Within PBEsol on HSE06 geometries, Zn_Si–Sb_Si in diamond cubic Si [Fd-3m, no. 227] (charge 0, spin 1/2, about Cs symmetry, nucleus: Si with 4 Si at 2.35 to 2.36 Å, 3.79 Å from the atom with the most spin, mean of 2 alike, the lower in isotropic coupling's size of 2 such) (remark: probably depends on the cell's size) is found to have a spin-up minus spin-down electron count in the atom's Voronoi cell of 0.013 electrons.